Q: What does r2SCAN+rVV10 give for F2 on a Si(100)-(2×1) slab whose dimers each hold one NH2 and one H, with all NH2 on the same side of the row (coverage 0.85 per nm², reacted: split into 2 × F (on Si), 1 F-F bond opened) (remark: some Bader basins are ill defined)?
A: The adsorbate Bader charge (all original atoms) is -1.77 e.

Q: What does rev-vdW-DF2//r2SCAN+rVV10 give for the reaction MoO2Cl2 → MoO2Cl* + Cl* at a full inhibitor layer of acetic acid (bound by AcOH → C2H3O2* + ½ H2; 6.7 per nm²) on clean (111) facet of Cu (1.48 nm² cell) (remark: not checked against measurements; from a constrained structure, not a true saddle; the inhibitors move aside, over an unknown barrier; the top may be a constrained point on the way into the layer)?
A: The energy of the transition state with respect to the separated reactants is 0.23 eV and the ΔE_TS = E_TS(with inhibitor) − E_TS(without inhibitor), best site on each surface is 0.99 eV.

Task: estimate the HSE06+rVV10 on r2SCAN+rVV10 geometries result for a single Pd atom on unsupported pristine single-layer graphene at 6% equibiaxial tensile strain (remark: the same calculation in r2SCAN+rVV10 missed its lab check).
Answer: binding energy at the most stable site, relative to the free atom (positive = bound) 1.59 eV and transition-state energy relative to the isolated atom, for passage through the sheet 4.11 eV

Task: estimate the PBEsol ΔSCF on r2SCAN+rVV10 geometries result for a Hf atom (in Cl3Hf; bonded to 3 Cl, and to O and Ru of the surface) of the adsorbed product of the step HfCl4 → HfCl3* + Cl* on Ru(0001) with one hcp-bound O atom per four top-layer Ru atoms (2×2 periodicity) (coverage 0.99 per nm²) (remark: its lab check passed, but had no case like this; its calibration, in a metal, may not carry over; the product may have lower forms; less sure for a transition metal in a compound).
Answer: Hf 4f7/2 XPS peak position on a Fermi-referenced binding-energy scale calibrated with one measured line 15.40 eV

Task: estimate the r2SCAN+rVV10 result for Mo_5 on β-Si3N4(10-10) (4.5 NH2 nm⁻² and 4.5 NH nm⁻²) (lowest form found, unreacted with the surface) (remark: this method missed its lab check; rests on an intact structure that is metastable against reacting with the surface).
Answer: E_frag (3 + 2 atoms, fragments adsorbed) 4.03 eV

Q: What does PBE0-D3(BJ)//ωB97X-D3(BJ) give for the gas-phase dissociative electron attachment e⁻ + SnMe(NMe2) → SnMe + NMe2⁻ (remark: not checked against measurements)?
A: The thermochemical reaction threshold ΔE(0 K) is 2.21 eV.

Task: estimate the r2SCAN+rVV10//rev-vdW-DF2 result for the reaction MoCp(CO)2(NO)* + H* → Mo(CO)2(NO)* + CpH* on Mo(321) (remark: this method puts whole depositions too far uphill).
Answer: reaction energy with each species adsorbed separately 0.24 eV

Q: What does HSE06 give for aluminum-site iron (FeAl) in α-Al2O3 [R-3c] (in its lowest form at each charge) (remark: the supercell may bias an open shell's anisotropy; not checked against measurements)?
A: The defect level E(+1/0) − E_v, hydrostatic strain with ΔV/V₀ = -1.5% is 1.250 eV, the defect level E(+1/0) − E_v, hydrostatic strain with ΔV/V₀ = +1.5% is 1.071 eV, the CTL (+1/0) referenced to the valence band edge, -2% in-plane biaxial strain on (001) is 1.324 eV, the CTL (+1/0) referenced to the valence band edge, +2% in-plane biaxial strain on (001) is 0.802 eV, the defect level E(+1/0) − E_v in the most stable orientation, uniaxially stressed along [100] to -1% strain is 1.198 eV and the defect level E(+1/0) − E_v in the most stable orientation, uniaxially stressed along [100] to +1% strain is 1.102 eV.

Q: What does rev-vdW-DF2 give for N2O on the bare cobalt (0001) surface (coverage 1.19 per nm², intact) (remark: the same calculation in r2SCAN+rVV10 missed its lab check; at best metastable, as a reacted form is lower in r2SCAN+rVV10)?
A: The adsorption energy, defined as E(adsorbate/surface) − E(surface) − E(free adsorbate) is -0.78 eV.

Q: What does ωB97X-D3(BJ) give for gaseous SiHMe(OEt)⁻ (singlet, anion of: ethoxohydrido(methyl)silicon)?
A: The Si–H distance (center to ligand) is 1.564 Å, the Si–C distance (center to ligand) is 1.957 Å, the Si–O separation is 1.751 Å, the angle between the Si–C and Si–H bonds is 95 degrees, the angle between the Si–C and Si–O bonds is 101 degrees and the angle between the Si–H and Si–O bonds is 97 degrees.

Task: estimate the r2SCAN result for a nitrogen–hydrogen defect pair (N_i–H_i) in monoclinic HfO2 (net spin 1 μB at charge +1 and 0 μB at charge 0, in a metastable form at charge +1) (remark: one charge is never the lowest (negative U); this method missed its lab check).
Answer: (0/+1) donor level above the valence band 0.69 eV and (0/+1) donor level below the conduction band 3.90 eV

Task: estimate the r2SCAN+rVV10 result for HfI4 on TiN(111) capped by 1 ML O in the N lattice sites of the next layer (coverage 1.08 per nm², intact) (remark: an idealized termination; at best metastable, as a reacted form is lower in r2SCAN+rVV10; a bond of the surface opens).
Answer: q_ads (Bader, net) 0.18 e and ΔΦ -0.44 eV

Task: estimate the ωB97M-V//PBE0-D3(BJ) result for the gas-phase reaction BMe2(OH) → BMe(OH) + Me (remark: not checked against measurements).
Answer: bond dissociation enthalpy at 298 K 438.6 kJ mol⁻¹, ΔG_rxn at 298 K and 1 bar 391 kJ mol⁻¹, ΔG_rxn at 500 K and 1 bar 358 kJ mol⁻¹ and ΔG_rxn at 700 K and 1 bar 325 kJ mol⁻¹

Q: What does CCSD(T)//ωB97X-D3(BJ) give for dissociative attachment of a free electron to an isolated MoO molecule to form Mo⁻ and O (remark: not checked against measurements; some of this molecule's thresholds have a large triples correction)?
A: The thermochemical reaction threshold ΔE(0 K) is 4.63 eV.

Task: estimate the RPBE//rev-vdW-DF2 result for atomic iodine adsorbed on IrAl(110) exposing both Al and Ir atoms (remark: the same calculation in rev-vdW-DF2 missed its lab check).
Answer: energy of adsorption (negative = exothermic) -2.33 eV and reaction energy of formation from gaseous HI and gaseous H2 -1.30 eV

Task: estimate the scalar-relativistic CCSD(T) result for the cesium–rhenium neutral-atom pair in isolation (lowest electronic state found, relative to the separate atoms) (remark: not checked against measurements).
Answer: energy relative to the separated atoms at R = 1.1 Å 215.3 eV

Task: estimate the r2SCAN+rVV10 result for Cl2 on CH3-passivated amorphous SiO2 with 4.1 Si-bound CH3 groups per square nanometre (coverage 0.69 per nm², reacted: split into CH3Cl (with CH3 from the surface, unbound) and Cl (on Si), 1 Cl-Cl bond opened) (remark: not checked against measurements; one small patch, and a learned potential made the glass; other products may be lower).
Answer: ΔE_ads, reactive, from the gas phase (exothermic < 0) -3.62 eV

Q: What does RPBE//rev-vdW-DF2 give for the reaction Ir(acac)2* → Ir(CH3C(O)CHC(CH2)O)(acac)* + H* on Si-terminated IrSi(011) (axes b < a < c) (acac: acetylacetonate)?
A: The barrier height from the adsorbed reactant to the transition state is 0.75 eV.

Task: estimate the r2SCAN+rVV10 result for HF on the bare platinum (111) surface (coverage 0.94 per nm², intact).
Answer: surface distortion energy 0.00 eV, adsorbate deformation energy 0.01 eV, E_int between the deformed adsorbate and surface -0.25 eV, E_ads,nl (nonlocal dispersion part of the adsorption energy) -0.09 eV, ZPE change on adsorption 0.01 eV and highest harmonic wavenumber of the adsorbate 3765 cm⁻¹

Task: estimate the LAK on r2SCAN geometries result for an O atom (bonded to 3 In at 2.07 to 2.17 Å) in a-InGaZnO (In:Ga:Zn = 2:1:1) (defect-free, quenched sample 2) (remark: such values missed their lab check; a learned potential made the glass).
Answer: C_Q (e²qQ/h) of ¹⁷O 3.69 MHz

Q: What does optB88-vdW//rev-vdW-DF2 give for the reaction Al(CH3)3I* → Al(CH3)3* + I* on Al-terminated γ-TiAl(110) (remark: this method puts whole depositions too far uphill)?
A: The reaction energy with each species adsorbed separately is -0.21 eV.

Task: estimate the r2SCAN-D4//ωB97X-D3(BJ) result for the gas-phase ion-pair formation e⁻ + Ni(EtCp)(OH) → Ni(EtCp)⁺ + OH⁻ + e⁻ (remark: not checked against measurements; a ground state's spin is unsure).
Answer: thermochemical reaction threshold ΔE(0 K) 9.13 eV

Q: What does rev-vdW-DF2 give for the dissociation of adsorbed SiBr2CH3 into adsorbed CH3 and SiBr2 on Si-terminated C49 TiSi2(021) (lattice parameters a < c < b) (remark: a lower path, on which other bonds change too, may exist)?
A: The stretched C-Si bond length in the TS geometry (bond breaking) is 2.18 Å, the rigid-slab imaginary frequency at the first-order saddle point, given as a positive number is 226 cm⁻¹, the total net Bader charge of the adsorbed species in the TS geometry is -0.54 e and the ΔE_ZPE‡ for the forward reaction is -0.09 eV.

Task: estimate the r2SCAN+rVV10 with PBEsol's Born charges and ε∞ result for anatase TiO2 with 5 Ti replaced by Zr in a supercell of 8 formula units (one quasi-random cell, stress-free, space group P2, the ideal anatase cell's axes a ≤ b, single domain at 0 K and fixed strain) (remark: this method missed its lab check).
Answer: average static permittivity ⟨ε_s⟩ 24.4, static dielectric constant along a 27.3, ε_b(0) 27.3 and static relative permittivity along the c axis 18.4